Ag4Ti3 in I4/mmm, neutral Ag_Ti (next to 6 Ag and 8 Ti), 35-atom cell, Ag-rich by r2SCAN (remark: doubtful) → defect formation enthalpy ΔHf 1.16 eV
LiNbO3-type zinc metastannate in R3c, Na_Sn, 12.5% Na by HISS (remark: doubtful) → computed largest energy gap near the Fermi level 2.605 eV [experiment: undoped ZnSnO3 (R3c): band gap = 3.4 eV]
Br6GeRbSb in P312, neutral Rb_i, 27-atom cell by HSE06 (remark: doubtful: the cell's symmetry or starting geometry may have kept it from a lower structure) → maximum displacement of a host atom from its unrelaxed position 0.515 Å
CrIr in Pmma by PBEsol → volume per atom 12.7 A^3/atom
AlAsInP(100) in Pmm2, 10.2 Å film by PBEsol → surface energy σ 0.75 J/m^2
Ag2S2SnTe(100) in Cmc21, 12.3 Å film by HSE06 → average nearest-neighbour interatomic distance 2.473 Å, slab thickness between the outermost nuclei 10.35 Å, minimum interatomic distance 2.372 Å
Br3Pd in C2/m, 2D form, 1 layer by r2SCAN+D3(BJ)-ATM → cleavage energy Ecl 0.28 J/m^2
Ru4PdSi5 in P4/mmm by r2SCAN → lattice parameter a 2.918 Å, unit cell dimension c 14.89 Å, density 8.526 g/cm³, average nearest-neighbour interatomic distance 2.533 Å, minimum interatomic distance 2.521 Å
paolovite (Pd2Sn) by OFR2 → average DOS within approximately ±0.4 eV of the Fermi level 0.353 states/eV per atom
Fe3Co5 in R-3m, neutral B interstitial, 32-atom cell, Fe-rich by WC (remark: doubtful: it includes the strain energy of another functional's geometry) → defect formation enthalpy ΔHf 0.70 eV
KMgRbSnTe4 in I222 by r2SCAN → compression modulus 18 GPa
AsNiZn(001) in P4/nmm, 11.0 Å film by PBEsol → average DOS within approximately ±0.2 eV of the Fermi level 0.604 states/eV per atom